Simulation summary

Compound & Space group & Case & Functional & Result \\
\hline
La2RhZn16 & R3m & - & isotropic Eliashberg theory in r2SCAN & Tc from the isotropic Eliashberg equations using r2SCAN with any SOC correction applied 1.1 K \\
Y6Ga2N & Fm-3m, No. 225 & - & isotropic Eliashberg theory in r2SCAN & Tc from the isotropic Eliashberg equations using r2SCAN with any SOC correction applied 0.9 K \\
Y2AlGe2Si & Pnma, No. 62 & - & isotropic Eliashberg theory in r2SCAN & Tc from the isotropic Eliashberg equations using r2SCAN with any SOC correction applied 4.7 K \\
Sc2Zr3N4 & C2/m, No. 12 & spin-orbit: if heavy & isotropic Eliashberg theory in r2SCAN & Tc from the isotropic Eliashberg equations using r2SCAN with any SOC correction applied 0.6 K \\
MgZr4N5 & I4/m, No. 87 & - & isotropic Eliashberg theory in r2SCAN & Tc from the isotropic Eliashberg equations using r2SCAN with any SOC correction applied 2.4 K \\
Er2NiS & Cmcm, No. 63 & - & isotropic Eliashberg theory in r2SCAN & Tc from the isotropic Eliashberg equations using r2SCAN with any SOC correction applied 1.5 K \\
CaZrAs2 & I4_1/amd, No. 141 & spin-orbit: if heavy & isotropic Eliashberg theory in r2SCAN & Tc from the isotropic Eliashberg equations using r2SCAN with any SOC correction applied 0.0 K \\
Zr2As3Se & P4mm, No. 99 & - & isotropic Eliashberg theory in r2SCAN & Tc from the isotropic Eliashberg equations using r2SCAN with any SOC correction applied 0.0 K \\
C54 TiGe2 & Fddd & - & isotropic Eliashberg theory in r2SCAN & Tc from the isotropic Eliashberg equations using r2SCAN with any SOC correction applied 0.0 K \\
ScHfN2 & P4/mmm, No. 123 & spin-orbit: if heavy & Eliashberg theory (on r2SCAN's linear response, with PBEsol's spin-orbit correction) & Tc from the isotropic Eliashberg equations using r2SCAN with any SOC correction applied 0.8 K; Tc (anisotropic Eliashberg, r2SCAN, any SOC correction included) 1.5 K; electron-phonon coupling constant 0.41; ω_log 36.7 meV; linear specific heat coefficient γel (r2SCAN, incl. any SOC correction) 2.72 mJ/(mol K²); defect-free London length λL calculated with r2SCAN, including the spin-orbit correction if any 34 nm \\
Hf3Ta2B6 & Cmmm, No. 65 & spin-orbit: if heavy & Eliashberg theory (on r2SCAN's linear response, with PBEsol's spin-orbit correction) & Tc from the isotropic Eliashberg equations using r2SCAN with any SOC correction applied 0.0 K; Tc (anisotropic Eliashberg, r2SCAN, any SOC correction included) 0.0 K; electron-phonon coupling constant 0.25; ω_log 30.7 meV; linear specific heat coefficient γel (r2SCAN, incl. any SOC correction) 7.22 mJ/(mol K²); λ⟨ω²⟩ (r2SCAN, with any SOC correction) 528 meV² \\
C49 TiSi2 & Cmcm, No. 63 & - & isotropic Eliashberg theory in r2SCAN & Tc from the isotropic Eliashberg equations using r2SCAN with any SOC correction applied 0.0 K \\
Sc3MgRu2 & P4/mmm, No. 123 & - & isotropic Eliashberg theory in r2SCAN & Tc from the isotropic Eliashberg equations using r2SCAN with any SOC correction applied 0.0 K \\
Y3In5 & Cmcm, No. 63 & - & isotropic Eliashberg theory in r2SCAN & Tc from the isotropic Eliashberg equations using r2SCAN with any SOC correction applied 0.1 K \\
Pd3Ge4 & R-3m, No. 166 & - & isotropic Eliashberg theory in r2SCAN & Tc from the isotropic Eliashberg equations using r2SCAN with any SOC correction applied 5.6 K \\
BaIr2Ga2 & P4/nmm, No. 129 & spin-orbit: if heavy & Eliashberg theory (on r2SCAN's linear response, with PBEsol's spin-orbit correction) & Tc from the isotropic Eliashberg equations using r2SCAN with any SOC correction applied 0.0 K; Tc (anisotropic Eliashberg, r2SCAN, any SOC correction included) 0.0 K; electron-phonon coupling constant 0.354; ω_log 10.0 meV; linear specific heat coefficient γel (r2SCAN, incl. any SOC correction) 6.24 mJ/(mol K²); λ⟨ω²⟩ (r2SCAN, with any SOC correction) 61 meV² \\
Sr2Mg16In & Cm, No. 8 & spin-orbit: if heavy & isotropic Eliashberg theory in r2SCAN & Tc from the isotropic Eliashberg equations using r2SCAN with any SOC correction applied 0.0 K \\
Zr3InC4 & Pm-3m, No. 221 & - & isotropic Eliashberg theory in r2SCAN & Tc from the isotropic Eliashberg equations using r2SCAN with any SOC correction applied 0.0 K \\
TiNb2C3 & C2/m, No. 12 & - & isotropic Eliashberg theory in r2SCAN & Tc from the isotropic Eliashberg equations using r2SCAN with any SOC correction applied 8.1 K \\
HoRhGe & Pnma & - & isotropic Eliashberg theory in r2SCAN & Tc from the isotropic Eliashberg equations using r2SCAN with any SOC correction applied 0.2 K \\
MnP-type PdSi & Pnma, No. 62 & - & isotropic Eliashberg theory in r2SCAN & Tc from the isotropic Eliashberg equations using r2SCAN with any SOC correction applied 0.1 K \\
Sc3Ni4Si4 & Immm, No. 71 & - & isotropic Eliashberg theory in r2SCAN & Tc from the isotropic Eliashberg equations using r2SCAN with any SOC correction applied 0.0 K \\
La7Rh5 & C2/m, No. 12 & - & isotropic Eliashberg theory in r2SCAN & Tc from the isotropic Eliashberg equations using r2SCAN with any SOC correction applied 0.8 K \\
Sc2Ni2Zn & P4/m & spin-orbit: if heavy & isotropic Eliashberg theory in r2SCAN & Tc from the isotropic Eliashberg equations using r2SCAN with any SOC correction applied 1.3 K \\
Ti3B4 & Immm & - & isotropic Eliashberg theory in r2SCAN & Tc from the isotropic Eliashberg equations using r2SCAN with any SOC correction applied 0.0 K \\
WGe2 & I4/mmm, No. 139 & spin-orbit: if heavy & Eliashberg theory (on r2SCAN's linear response, with PBEsol's spin-orbit correction) & Tc from the isotropic Eliashberg equations using r2SCAN with any SOC correction applied 0.0 K; Tc (anisotropic Eliashberg, r2SCAN, any SOC correction included) 0.0 K; electron-phonon coupling constant 0.20; logarithmic average phonon frequency ω_log in r2SCAN, including any spin-orbit correction 17.3 meV; linear specific heat coefficient γel (r2SCAN, incl. any SOC correction) 1.47 mJ/(mol K²); λ⟨ω²⟩ (r2SCAN, with any SOC correction) 74 meV² \\
La2Zn17 & R-3m, No. 166 & - & isotropic Eliashberg theory in r2SCAN & Tc from the isotropic Eliashberg equations using r2SCAN with any SOC correction applied 0.0 K \\
PrAg2Si2 & I4/mmm, No. 139 & - & isotropic Eliashberg theory in r2SCAN & Tc from the isotropic Eliashberg equations using r2SCAN with any SOC correction applied 0.0 K \\
BaNi2P3 & Cmcm & - & isotropic Eliashberg theory in r2SCAN & Tc from the isotropic Eliashberg equations using r2SCAN with any SOC correction applied 0.0 K \\
Sc5NbRu6 & Immm & - & isotropic Eliashberg theory in r2SCAN & Tc from the isotropic Eliashberg equations using r2SCAN with any SOC correction applied 0.0 K \\
antiperovskite Sc3InN & Pm-3m & - & isotropic Eliashberg theory in r2SCAN & Tc from the isotropic Eliashberg equations using r2SCAN with any SOC correction applied 0.0 K \\
La3Al11 & Immm, No. 71 & - & isotropic Eliashberg theory in r2SCAN & Tc from the isotropic Eliashberg equations using r2SCAN with any SOC correction applied 0.0 K \\